First-principles data

Formula & Symmetry & Case & Theory & Remark & Result \\
\hline
β-gallium(III) oxide & - & pair made of a F substitutional on O and a Li substitutional on Ga, charge 0, spin 1/2, on the Ga site with 4 O at a mean 1.84 Å and the O site with 3 Ga at a mean 1.91 Å, about C1 symmetry, nucleus: Li with 3 O at 1.82 to 1.95 Å and 1 F at 1.93 Å, part of the defect, 1.95 Å from the atom with the most spin & r²SCAN on HSE06 geometries & - & isotropic ⁷Li hyperfine coupling a -2.69 MHz; axial ⁷Li hyperfine coupling b (A∥ = a + 2b) 2.58 MHz; quadrupole coupling eQVzz/h of ⁷Li 0.18 MHz; net spin on the atom (in its Voronoi cell) -0.004 electrons \\
wurtzite aluminum nitride & - & Li substitutional on Al, charge -1, spin 1/2, about C3v symmetry, nucleus: Li with 4 N at 1.95 to 2.37 Å, part of the defect, 2.37 Å from the atom with the most spin & PBEsol on HSE06 geometries & - & isotropic ⁷Li hyperfine coupling a 2.30 MHz; axial ⁷Li hyperfine coupling b (A∥ = a + 2b) 1.61 MHz; quadrupole coupling eQVzz/h of ⁷Li -0.35 MHz; net spin on the atom (in its Voronoi cell) 0.019 electrons \\
baddeleyite-type hafnia & - & pair made of a Sr substitutional on Hf and the Li interstitial, charge 0, spin 1/2, about C1 symmetry, nucleus: Li with 4 O at 1.83 to 2.01 Å and 3 Hf at 2.57 to 2.76 Å, part of the defect, 2.79 Å from the atom with the most spin & HSE06 & this charge is never the stable one & isotropic ⁷Li hyperfine coupling a -1.86 MHz; axial ⁷Li hyperfine coupling b (A∥ = a + 2b) 1.64 MHz; quadrupole coupling eQVzz/h of ⁷Li -0.25 MHz; field-gradient asymmetry η 0.84; net spin on the atom (in its Voronoi cell) -0.004 electrons; net p spin on the atom (in its PAW sphere) -0.001 electrons \\
hexagonal gallium(III) nitride & - & pair made of a Fe substitutional on Ga and a Li substitutional on Ga, charge -2, spin 5/2, about Cs symmetry, nucleus: Li with 4 N at 2.03 to 2.08 Å, part of the defect, 3.13 Å from the atom with the most spin & PBEsol on HSE06 geometries & - & isotropic ⁷Li hyperfine coupling a 0.93 MHz; axial ⁷Li hyperfine coupling b (A∥ = a + 2b) 0.93 MHz; quadrupole coupling eQVzz/h of ⁷Li -0.06 MHz; net spin on the atom (in its Voronoi cell) 0.014 electrons \\
IGZO (InGaZnO4) & P2/m & pair made of a Li substitutional on Zn and a Mg substitutional on Zn, Ga and Zn ordered in rows, charge 0, spin 1/2, about C1 symmetry, nucleus: Li with 4 O at 1.94 to 2.03 Å, part of the defect, 2.03 Å from the atom with the most spin & r²SCAN on HSE06 geometries & - & isotropic ⁷Li hyperfine coupling a -2.62 MHz; axial ⁷Li hyperfine coupling b (A∥ = a + 2b) 2.11 MHz; quadrupole coupling eQVzz/h of ⁷Li -0.12 MHz; net spin on the atom (in its Voronoi cell) -0.005 electrons \\